DFT results

When an O atom (bonded to 2 Ga and 1 Zn; 3.14 Å from the defect) at an O vacancy holding one H (charge -1; as H on metal; the missing O was bonded to 1 In, 1 Ga and 1 Zn; nearest metals In at 1.7 Å, Ga at 1.8 Å, Zn at 2.1 Å, Zn at 2.8 Å and Ga at 3.1 Å) in amorphous InGaZnO4 (cooled at 3 K/ps) is calculated with LAK on r2SCAN geometries (remark: such values missed their lab check; a learned potential made the glass; metals trap two of the electrons, and in HSE06 such forms are almost never as stable as charge +1), the ¹⁷O QCC (C_Q) is -4.41 MHz.